DFT results

(1 1 1)-oriented cesium silver antimony chloride double perovskite surface [Fm-3m]; r²SCAN; specific surface energy: 0.18 J/m2
Y2TaO5 [Pnma]; r²SCAN; mass per unit volume: 6.71 g/cm³; energy relative to the most stable decomposition products: 124 meV per atom; cohesion energy: 7.28 eV atom⁻¹
SbBSeS3 [P21/c]; r²SCAN+rVV10; V/N: 25.5 Å³ per atom
NiSi2Se5F [P-1]; r²SCAN+rVV10; V/N: 24.8 Å³ per atom
Gd3In5O12 [R-3]; r²SCAN; computed VBM–CBM gap: 2.34 eV
trizinc diantimonide [C2/m]; the learned potential PET-MAD, at its own relaxed structure and not DFT's; equilibrium volume predicted by a machine-learned interatomic potential: 25.47 Å³ per atom; MLIP formation energy (MLIP-relaxed structures): -0.042 eV atom⁻¹; ΔE_MLIP vs. competing phases (all phases MLIP-relaxed): 26 meV per atom; vs lab value: Zn3Sb2 (phase not stated): formation enthalpy = -30.5 kJ/mol, or -0.0632 eV/atom (298 K)
Ge2VS7 [C2/m]; r²SCAN+rVV10; computed direct band gap: 1.39 eV
manganese(II) phosphide [P-3m1]; r²SCAN; E_form: -0.53 eV atom⁻¹
hexagonal cerium(III) oxide; r²SCAN+U; magnetic moment: 0.00 μB per atom
(1 0 1)-oriented Mn9Cu3Ga4 surface [P4/mmm]; r²SCAN; specific surface energy: 1.46 J/m2
Fe3Ni3Sb4 [C2/m]; r²SCAN+rVV10 (remark: the magnetic order is undecided); maximum local moment m_max: 2.87 μB; μ0M: 0.57 T; modulus of the electron spin polarization P(EF): 11 %; ferromagnetic stabilization energy relative to the lowest competing magnetic order: 0.0 meV per magnetic atom
SnNbF6 [P42/nmc]; r²SCAN+rVV10; E_form: -3.00 eV atom⁻¹
ZrSn2O6 [P-31m]; r²SCAN; E_form: -2.39 eV atom⁻¹
BiAuO(SO4) [P21/c]; r²SCAN+rVV10; E_form: -1.14 eV atom⁻¹
Li3Cu2Mg2Cr3O10 [C2/m]; r²SCAN+U; mass per unit volume: 4.70 g/cm³; energy relative to the most stable decomposition products: 49 meV per atom
FeO [P42/mmc]; r²SCANh; computed direct band gap: 1.06 eV; mass per unit volume: 5.02 g/cm³; energy relative to the most stable decomposition products: 104 meV per atom; vs lab value: FeO (wüstite, Fm-3m): density = 5.7 g/cm³
(1 1 1)-oriented Ti5Ni8Al3 surface [Pm-3m], spin-restricted; r²SCAN; specific surface energy: 2.16 J/m2
BaCo4RuO7 [Cc]; r²SCAN+U; V/N: 12.4 Å³ per atom
aluminum monofluoride [P3]; r²SCAN; mass per unit volume: 2.93 g/cm³; energy relative to the most stable decomposition products: 55 meV per atom; cohesion energy: 4.76 eV atom⁻¹; D(EF): 0.12 per eV per atom
Pd2AuGaO5 [P21/m]; r²SCAN; mass per unit volume: 8.37 g/cm³; energy relative to the most stable decomposition products: 35 meV per atom; cohesion energy: 4.05 eV atom⁻¹; D(EF): 0.10 per eV per atom
(2 1 1)-oriented Fe3Ni surface [Fm-3m]; r²SCAN; WF: 4.21 eV
AgZn2F6 [P42/mnm]; r²SCAN; magnetic moment: 0.00 μB per atom
NbV2C [Cmcm]; r²SCAN; shear modulus: 154 GPa; modulus of elasticity in tension: 384 GPa
(1 0 -2)-oriented Fe2Al9 surface [P21/c]; r²SCAN; specific surface energy: 1.44 J/m2